Computed values

| formula | system | functional | remark | density of atomic contacts across the interface between film-side O and electrode-side Mo [per nm²] | shortest distance from a film oxygen atom to an electrode molybdenum atom [Å] | mean contact distance between the film's oxygen and the electrode's molybdenum atoms [Å] | density of atomic contacts across the interface between film-side F and electrode-side Mo [per nm²] | shortest distance from a film fluorine atom to an electrode molybdenum atom [Å] | mean contact distance between the film's fluorine and the electrode's molybdenum atoms [Å] |
|---|---|---|---|---|---|---|---|---|---|
| short-circuited Mo(110)/Pca2_1-ZrO$_{2}$(001)/Mo(110) heterostructure | 8 cation planes thick, bcc Mo strained to fit the film, abrupt single-domain model, polarization counted from cubic fluorite, with 1/2 O removed and 1/2 F added for each outermost cation at its top interface, polarized away from the top interface, at the interface that the polarization points away from | r2SCAN+rVV10 | not checked against measurements | 8.8 | 2.11 | 2.17 | 6.3 | 2.17 | 2.27 |